First-principles data

Crystal  Symmetry  System  Method  Remark  Result
single substitutional C impurity in the surface plane of Ru(0001)  -  optimized geometry has C off its nominal site  r²SCAN+rVV10 on rescaled rev-vdW-DF2 geometries  the same calculation in rev-vdW-DF2 missed its lab check on pure metals; metastable, as the impurity lies lower away from the site  reaction energy for C substitution on the Ru site, consuming CH₄(g) and producing 2 H₂(g) and Ru(s) 3.30 eV; segregation energy E_seg with respect to the same type of site at a depth of 4.2 Å (negative if this site is favoured) -1.47 eV
gas-phase elimination of an atomic chlorine anion from MoF₅Cl⁻ to leave MoF₅  -  -  ωB97M-V//ωB97X-D3(BJ)  not checked against measurements  dissociation energy at 0 K 2.77 eV
organosilicate glass (SiCOH) with CH2 as a quarter of its bridges (modelled as Si32C16O48H32)  -  reaction Si-C + H2O → Si-OH + H-C of one molecule with one Si-C bond, at one 1.86 Å bond picked for a low transition state, with the attacked Si bonded to 3 O and 1 C, and the leaving C to 2 H and 2 Si at angles of 110°, 110° and 112° to the bond  r²SCAN on r²SCAN+rVV10 geometries  the same calculation in r2SCAN+rVV10 missed its lab check on reaction energies; the glass is a bond-switching model  energy of reaction from the separated gas molecule and glass, negative when energetically favored -0.74 eV
borosilicate glass with an atomic ratio B:Si = 4:15 (modeled as Si₃₀B₈O₇₂)  -  reaction Si-O + HF → Si-F + H-O of one molecule with one Si-O bond, breaking one 1.63 Å bond picked to give a low-energy product, where the target Si has 4 bonds to O and the outgoing O has 1 to B and 1 to Si, meeting at 137°  rev-vdW-DF2 on r²SCAN+rVV10 geometries  barely checked against measurements; the glass is a bond-switching model; probably about 0.2 eV too low, to judge by coupled cluster on molecules  relative TS energy ΔETS (w.r.t. the gas-phase reactant and guest-free glass) 0.63 eV; reaction barrier measured from the molecule's most stable state beside the bond 0.81 eV
ZrN  Fm-3m  Si migration by the vacancy mechanism, on N's site, paired with a vacancy of N  optB86b-vdW on r²SCAN geometries  the same calculation in r2SCAN missed its lab check  Ea for diffusion at constant cv 3.22 eV
β-Si₃N₄(101̄0) after exchange of 3.0 N/nm² for Cl at a Cl:N ratio of 3:1, starting from the bare surface  -  reaction N(surface) + 3 HCl(g) → 3 Cl(surface) + NH3(g), surface unit cell of 1.32 nm²  r²SCAN+rVV10  not checked against measurements; a rebuilt layer, which a real surface needn't reach; this coverage is unstable against its neighbours, or a lower structure was missed  mean energy of reaction for building up this coverage from zero -3.98 eV; mean differential reaction energy over the coverage step from 2.3 per nm² to this coverage -0.91 eV
ZnGaInO₄  P2/m  V(O)–V(O) pair, ordered cations, at the O sites with nearest neighbours 2 Ga + 2 Zn (d_avg = 1.99 Å) and 2 Ga + 2 Zn (d_avg = 1.99 Å), spin moment 1 μB in the +1 charge state and 0 μB in the 0 charge state, with the +1 state in a metastable geometry  HISS  one charge is never the lowest (negative U)  mass-weighted displacement ΔQ between charge states +1 and 0 6.65 amu^½ Å; largest shift in atomic position between the relaxed +1 and 0 charge states 0.29 angstrom
reaction C6H6* → CHCHCHCHCHCH* on W(110)  -  -  harmonic transition-state theory on RPBE//rev-vdW-DF2  -  log10 of the forward rate coefficient in s⁻¹ at 200 °C 2.7; log10 of the forward rate coefficient in s⁻¹ at 300 °C 4.4; log10 of the forward rate coefficient in s⁻¹ at 400 °C 5.7; log10 kr (s⁻¹) for the reverse reaction at 300 °C 0.6; log10 of the reaction probability per incident gas molecule at 300 °C -3.6
gaseous SbH(NHMe)2  -  name: hydridobis(methylamido)antimony  B2GP-PLYP-D3(BJ)//ωB97X-D3(BJ)  not checked against measurements; the ion is at best metastable  EA_adiab -0.29 eV; anion vertical electron detachment energy (VEDE) 0.84 eV
diamond (C)  -  Si(C) defect, neutral defects at 1e20 cm⁻³  PBEsol (partly with r²SCAN force constants) + T-matrix and Boltzmann transport  the same calculation in r2SCAN missed its lab check  phonon thermal conductivity at 200 K 1980 W/m-K; phonon thermal conductivity at 400 K 681 W/m-K; phonon thermal conductivity at 600 K 513 W/m-K
amorphous In-Ga-Zn oxide (In:Ga:Zn = 5:1:3)  -  O atom (bonded to 2 In, 1 Ga and 1 Zn; 3.95 Å from the defect) at interstitial H (charge -1; as H on metal; nearest metals In at 1.9 Å, In at 1.9 Å, In at 2.5 Å, In at 2.8 Å and Zn at 3.3 Å)  r²SCAN  such values missed their lab check; a learned potential made the glass; usually not the lowest form at this charge  ¹⁷O QCC (C_Q) -2.73 MHz; quadrupole asymmetry parameter η 0.64
V_O near the interface of SiO₂ and Si₃N₄, with SiO₂ on top  -  0.4 Å into the a-Si₃N₄ layer from interface 2, bonded to 2 Si, EF at EV(a-Si₃N₄), reference: O₂ molecules  HSE  one site in one model; not checked against measurements  E_form(q = +2) 4.55 eV; E_form(q = +1) 5.72 eV; E_form(q = 0) 5.79 eV
Al(N(CH₃)₂)Cl(ads) on Al₃Ti(110) (Al-terminated)  -  -  r²SCAN+rVV10//rev-vdW-DF2  the same calculation in rev-vdW-DF2 missed its lab check  formation energy w.r.t. Al(s) + CH₄(g) + NH₃(g) + HCl(g) + H₂(g) -1.26 eV
clean Mo(110)  -  reaction Mo(MeCp)(CO)2(NO) → O* + C8H7MoNO2* (Mo(MeCp)(CO)2(NO) = dicarbonyl(methylcyclopentadienyl)(nitrosyl)molybdenum), 1.12 nm² surface unit cell  r²SCAN+rVV10  this method missed its lab check on barriers  transition-state level, with the zero of energy at the separated reactants -6.78 eV
SiO₂ on the basal planes of 4H-SiC  -  O atom (bonded to 2 Si at 1.60 to 1.61 Å with an angle of 144°; 5.6 Å into the amorphous SiO2 from the interface at the Si face (0001) of 4H-SiC) in a stack  HSE  one small model of the interface  q_IAO(O) in the ground state -0.93 e
N dopant at the O site of amorphous Ga-Zn-O with cation ratio Ga:Zn = 1:1  -  charge +1, as N bonded to an O, with O bonded to Ga at 2.02 Å, and N bonded to Ga at 1.92 Å, Ga at 1.93 Å, Zn at 2.01 Å  r²SCAN  a learned potential made the glass  O–N bond length 1.497 angstrom; highest harmonic vibrational frequency of the defect atoms (host fixed) 818 cm^-1; Bader charge on that O atom -0.87 e; Bader charge on that N atom -0.95 e
amorphous In-Ga-Zn-O (In:Ga:Zn = 4:1:1)  -  O atom (bonded to 3 In and 1 Ga; 2.98 Å from the defect) at an O vacancy holding one H (charge +1; as H on metal; the missing O was bonded to 1 In and 2 Ga; nearest metals Ga at 1.8 Å, In at 2.3 Å, Ga at 2.7 Å, In at 3.6 Å and In at 3.6 Å)  LAK on r²SCAN geometries  such values missed their lab check; a learned potential made the glass  ¹⁷O QCC (C_Q) -1.29 MHz
fourth intermediate in the aqueous cleavage of the Si-N bond of SiH(NH2)2-NHSiH3 (a cluster model of hydrogen-rich nitride or polysilazane) by acid hydrolysis with H3O⁺  -  3 further explicit waters, etchant at 1 mol/L, associative path; at this point: adduct  ωB97M-V/SMD//B3LYP-D4  -  Si-N Wiberg bond order (bond to the leaving group) 0.64; central Si atomic charge (IAO) 1.50 e; leaving N atom charge (IAO) -1.16 e
AlCl₃ adsorption complex on clean Cu(100)  -  undissociated, 0.99 molecules/nm²  r²SCAN+rVV10  -  surface deformation energy 0.06 eV; deformation energy of the adsorbate 1.33 eV; interaction energy of adsorbate and substrate frozen in their adsorbed geometries -3.30 eV; E_ads,nl (nonlocal dispersion part of the adsorption energy) -0.45 eV; ΔZPVE upon adsorption 0.00 eV; highest harmonic vibrational frequency of the adsorbate 510 cm^-1
planar-constrained hexagonal h-Zn₀.₆₇Mg₀.₃₃O doped with Ti on 2.08% of cation sites and charge-balanced by 2.08% cation vacancies  -  fully relaxed, single Zn₃₀Mg₁₆TiO₄₈ SQS  HSE06 on r²SCAN+rVV10 geometries  not checked against measurements  valence band offset relative to the wurtzite phase (anion-aligned) -0.01 eV; CBO with respect to the wurtzite phase (anion-aligned, positive if higher than in wurtzite) 0.12 eV
Ga₈Ir₃Lu₃  Immm  crystal structure from r²SCAN, cell edges a, b, c in order of increasing length  r²SCAN  -  Sharvin conductance per unit area through the (111) plane 0.392 ×10¹⁵ S/m²
alpha-quartz GeO₂  -  Hᵢ–V(O) pair, charge 0, spin 1/2, about C1 symmetry, nucleus: O with 2 Ge at 1.72 to 1.81 Å, 1.81 Å from the atom with the most spin  HSE  this charge is never the stable one  a_iso(¹⁷O) -37.7 MHz; A_dip(¹⁷O) (A∥ = A_iso + 2A_dip) -11.4 MHz; ¹⁷O quadrupolar coupling constant CQ -6.95 MHz; η 0.72; spin density integrated over the atom's Voronoi cell 0.065 electrons; spin-up minus spin-down s occupation in the atom's PAW sphere 0.005 electrons
gaseous InMe2(NEtMe)  -  name: (ethylmethylamido)dimethylindium  ωB97X-D3(BJ)  -  zero-point vibrational energy (ZPVE) 4.943 eV
gas-phase dissociative electron attachment e⁻ + Si(CH2Ph)(OMe)3 → Si(OMe)3 + CH2Ph⁻  -  -  PBE0-D3(BJ)//ωB97X-D3(BJ)  not checked against measurements  thermochemical threshold Eth(0 K) 2.64 eV